Calculated properties

r²SCAN run on Ti4Ta2Al3C3 (titanium tantalum aluminum carbide) in C2/c finished: DOS at the Fermi level = 0.35 per eV per atom
r²SCAN run on Sc6Ru2Bi intermetallic in Immm finished: DOS at the Fermi level = 0.90 per eV per atom
r²SCAN run on WFeNi2 intermetallic in I-4m2 finished: average partial charge on tungsten by Bader partitioning = 0.62 e, average partial charge on iron by Bader partitioning = 0.06 e, average partial charge on nickel by Bader partitioning = -0.34 e
r²SCAN run on BaCoS2 (barium cobalt sulfide) in P21/m finished: hole effective mass along b = 1.9 m₀, hole effective mass at 7 degrees from the direction perpendicular to the bc plane = 2.3 m₀, mh at 7° to [001] = 6.5 m₀
r²SCAN run on Li2SrRu2O7 in I4/mmm finished: atomic volume = 10.9 Å3/atom
r2SCAN+rVV10 run on K2MgCl4 in I4/mmm finished: elastic constant C11 = 53.6 GPa, elastic constant C12 = 11.4 GPa, elastic constant C13 = 15.7 GPa, elastic constant C33 = 53.1 GPa, elastic constant C44 = 8.0 GPa, elastic constant C66 = 14.8 GPa
r²SCAN run on MgCoGa intermetallic in Imma finished: bulk modulus B = 104 GPa
r²SCAN run on HfTiMo14 intermetallic in Cmmm finished: perceptual lightness L* = 82, color coordinate a* = 1, b* coordinate in CIELAB colour space = 2, colour coordinate C* (CIELAB) = 2
r2SCAN+U run on Yb2CuWO6 (ytterbium copper tungsten oxide) in C2/m finished: atomic volume = 12.4 Å3/atom
r2SCAN+rVV10 run on CsBiCdBr6 (cesium bismuth cadmium bromide) in P312 finished: nearest-neighbour Cd–Br distance = 2.78 angstrom, nearest-neighbour Bi–Br distance = 2.87 angstrom, nearest-neighbour Cs–Br distance = 3.56 angstrom
r2SCAN+rVV10 run on Ca2Sb (calcium antimonide) in I4/mmm finished: shear modulus G = 30.3 GPa, Young's modulus (Y) = 72.2 GPa, Poisson's ratio σ = 0.19, volumetric mass density = 3.58 g cm⁻³, inverse volume compressibility = 38.5 GPa, universal anisotropy = 0.12; vs observed: Ca2Sb (I4mm): density 3.65 g/cm³ (single crystal)
HSE06 run on Mg2TeO5 in C2/c finished: calculated minimum vertical gap between the valence and conduction bands = 4.56 eV, calculated fundamental gap including spin–orbit effects = 4.41 eV, calculated smallest direct gap including spin–orbit coupling (SOC) = 4.57 eV